PET-OMat-S (machine-learned potential) predicts that Hf2CSb (space group R-3m) has a bulk modulus of 133 GPa. r²SCAN predicts that AuTa (space group Pm-3m) (1:1 superlattice) has a density of 17.69 g/cm³, a mean distance to the nearest neighbour of 2.845 Å, a lattice constant a of 3.286 Å, a mean distance from Ta to its 8 nearest neighbours of 2.845 Å and a mean distance from Au to its 8 nearest neighbours of 2.845 Å. GGA-PBEsol gives Ca2SrO3 (space group P-3m1) a volume of 14.7 Å³ per atom. PET-OMat-S (machine-learned potential) predicts that Al3As2Sb (space group I-4m2) (-1.5% biaxial strain parallel to (001)) has an energy relative to the unstrained cell of 3.487 meV/atom and a mean in-plane stress, positive in tension of -1.482 GPa. GGA-PBEsol gives ordered In0.5Ga0.5As (space group P3m1) a volume of 25.4 Å³ per atom. MACE-MPA-0 (machine-learned potential) gives Bi2Sn2Mg (space group Cmc2_1) a volume of 29.9 Å³ per atom. HSE06+D3(BJ) gives In2SSeTe (space group P2_1/m) (in the unit cell of Sb2SSeTe) a theoretical band gap of 0.88 eV. LDA gives CoAs2O6 (space group P-31m) (remark: not the ground state; doubtful: it includes the strain energy of another functional's geometry) a formation energy of -1.33 eV per atom.